Computed values

[r²SCAN with HSE06 band edges] IrSbTe (P213), N on Te's site, in the growth that favours it most (remark: further charges may be stable): E_form at the VBM (q = +3) = 4.27 eV, E_form at the VBM (q = +2) = 4.50 eV, E_form at the VBM (q = +1) = 4.64 eV, E_form at the VBM (q = 0) = 4.89 eV, E_form at the VBM (q = -1) = 5.48 eV